PtV2Si2 in P4/mbm, tetragonal by HSE06 (remark: doubtful: it includes the strain energy of another functional's geometry) => formation energy per atom -0.63 eV/atom
CuAuIn in Imma, orthorhombic by r2SCAN => formation energy per atom -0.10 eV/atom
In2GaAlSb2AsP in Cm, monoclinic by WC (remark: doubtful: it includes the strain energy of another functional's geometry) => formation energy per atom -0.18 eV/atom
PdAuNi2Sn8 in I4/mmm by SCAN (remark: doubtful: it includes the strain energy of another functional's geometry) => formation energy per atom -0.19 eV/atom